First-principles data

TPSS gives Pt2SeO in P4/mmm a density of electronic states g(E) within roughly 0.2 eV on either side of the Fermi level of 0.604 states/eV per atom and a Fermi velocity averaged over the Fermi surface of 7.234 10⁵ m/s.
DFT (PBEsol) predicts that Ti2NbCo3 in Amm2 has an E_f of 0.05 eV/atom.